Computed values

Formula; Symmetry; Case; Functional; Mean distance to the nearest neighbour [Å]; Mean distance from the Ti site to its 9 nearest neighbours [Å]
TiGaAl; P4/nmm; on the lattice of HfGaAl; r2SCAN meta-GGA; 2.688; 2.840